* rubidium hexachloroplumbate(IV) (Rb2PbCl6) (space group Fm-3m), neutral Rb-site vacancy, 36-atom cell: WC (remark: doubtful) total magnetic moment per cell 0.942 μB
* In2SeTe, two-dimensional (2D) nanosheet: r²SCAN (remark: doubtful) ionization potential (IP) 5.7 eV
* Sr2TiRuO6 (space group I4/m): PBEsol near-Fermi-level density of states (DOS, window half-width ≈ 0.4 eV) 0.302 states/eV per atom, spin polarization near the Fermi level -38.21 %, maximum spin magnetic moment on a single atom 1.320 μB
* HfTiN2(110) surface (space group P4/mmm), 6.6 Å film: PBEsol E_surf 1.6 J/m2
* GeSSe (space group P3m1), As replacing Se, 1 in 9: PBE+D3(BJ) cell parameter a 3.474 angstrom, c lattice constant 5.930 angstrom, average distance from the impurity site to the 3 nearest atoms 2.585 angstrom, relative change in mean atomic volume -0.338 %
* ScLuO3, film, in (001) orientation,, about 12 Å thick (on the ordered crystal's own axes), with S for the outermost O: PBE average distance from each atom to its closest neighbor 2.159 angstrom, thickness d from the bottommost to the topmost atom 11.85 angstrom, nearest-neighbor distance between a substituted site and the rest of the film 2.452 angstrom
* Mg4SnSiO8 (space group F-43m): r2SCAN+D3(BJ)-ATM computed VBM–CBM gap 4.0 eV
* Cu3TaTe4 (space group P-43m): PET-OMat-S+D3(BJ) (machine-learned potential) formation energy -0.2 eV atom⁻¹
* SiGe (space group Cm), neutral Si-on-Ge antisite (site 3 of 5), 30-atom cell: PBE computed largest gap near EF 0.559 eV, computed HOMO-LUMO energy gap ΔEHL 0.559 eV [experimental value: Si0.5Ge0.5 (alloy, amorphous): optical gap 1.45 eV (film, hydrogenated a-Si,Ge:H, about 50 at.% Ge, glow discharge, Tauc plot)]
* MgZn4Se3Te2 (space group Cm): r²SCAN cell parameter a 13.83 angstrom, cell parameter along the b axis 4.181 angstrom, c lattice constant 10.24 angstrom, angle between the a and c axes of the conventional cell 119.6 deg
* NbW3S8 (space group Pmm2), Te substituting for S (site 3 of 4), 1 in 16: PBE+D3(BJ) cell parameter a 3.195 angstrom, cell parameter along the b axis 12.32 angstrom, c lattice constant 5.548 angstrom, average distance from the impurity site to the 3 nearest atoms 2.743 angstrom, relative change in mean atomic volume 3.251 %
* Pd2TeSe3 (space group P2_1), neutral Se-site vacancy (site 2 of 3), 24-atom cell, from the pure elements: PBE formation energy 1.5 eV